First-principles data

rhombohedral Si2CGe (R3m), neutral antisite C on the Ge sublattice, biaxial ε_∥ = +0.5%, (0001) plane in the ordered lattice's basis, cell size 28 atoms by PBE => density of states N(E) averaged over approximately E_F ± 0.4 eV 0.172 states/eV per atom